Computed values

Si vacancy (V_Si) near the SiO2/4H-SiC(1-100) interface, in 4H-SiC, 1.9 Å from interface 1, site coordinated by 4 C; TASK (remark: one site in one model; the same calculation in HSE06 missed its lab check); -2/-3 trap level above the valence band edge of 4H-SiC: 2.69 eV